Crystal	Space group	Case	Method	Calculated band gap [eV]
ordered SnS$_{1.75}$Se$_{0.25}$	P3m1, No. 156	biaxially strained by +1.2% in the (0001) plane	HSE06@PBE	1.5